Simulation summary

* FeHfZrS$_5$ (P2$_1$/c, #14): HSE06+D3 ΔE$_f$ -1.5 eV/atom
* GeTaN$_3$ (Pmn2$_1$, #31): r²SCAN ΔE$_f$ -0.7 eV/atom
* Ag2HgSnTe4 (I-42m): r²SCAN+rVV10 ΔE$_f$ -0.1 eV/atom
* Ge5OSe4 (P21/c): r²SCAN+rVV10 ΔE$_f$ -0.4 eV/atom
* PtAlCrSe$_4$ (P2$_1$/m, #11): r²SCAN+rVV10 ΔE$_f$ -0.8 eV/atom
* Sr$_5$GeP$_2$ (I$\bar{4}$, #82): r²SCAN ΔE$_f$ -1.0 eV/atom
* Sn$_3$S$_5$ (P2$_1$/m, #11): r²SCAN+rVV10 ΔE$_f$ -0.5 eV/atom
* Y$_2$FeS$_5$ (P1, #1): r²SCAN+rVV10 ΔE$_f$ -1.7 eV/atom
* ScHf$_4$CoPd$_{14}$ (P4/m, #83): PBEsol ΔE$_f$ -0.8 eV/atom
* NaPdZn (P4/nmm, #129): r²SCAN ΔE$_f$ -0.4 eV/atom
* Bi$_5$Mn$_7$O$_{18}$ (P$\bar{1}$, #2): r²SCAN ΔE$_f$ -1.7 eV/atom
* BaLaSbO$_5$ (I4/mmm, #139): r²SCAN ΔE$_f$ -2.6 eV/atom
* Sr$_2$YSnN$_3$ (P2$_1$/m, #11): r²SCAN ΔE$_f$ -1.0 eV/atom
* K$_8$CaSc$_6$GeS$_{16}$ (P2/m, #10): r²SCANh ΔE$_f$ -1.9 eV/atom
* MnIr$_2$ (P$\bar{3}$m1, #164): r²SCAN ΔE$_f$ -0.3 eV/atom
* LaYIrO5 (P4/m): r²SCAN ΔE$_f$ -2.7 eV/atom
* CoSbPO$_6$ (P312, #149): r²SCAN+U+rVV10 ΔE$_f$ -1.7 eV/atom
* Y$_2$NiS$_5$ (P2$_1$/m, #11): r²SCAN+rVV10 ΔE$_f$ -1.5 eV/atom
* GaHfN (Pma2, #28): r²SCAN ΔE$_f$ -1.2 eV/atom
* AuTiSe$_3$ (C2/m, #12), no spin: r²SCAN+rVV10 ΔE$_f$ -0.7 eV/atom
* Ti$_2$OSe$_2$ (Pnma, #62): r²SCAN+rVV10 ΔE$_f$ -1.9 eV/atom
* NbCrMnGaC2 (P-6m2): PBEsol ΔE$_f$ -0.3 eV/atom
* YSnVS$_5$ (P2$_1$/m, #11): r²SCAN+rVV10 ΔE$_f$ -1.3 eV/atom
* La$_2$PtO$_5$ (P4$_2$/m, #84): r²SCAN ΔE$_f$ -2.6 eV/atom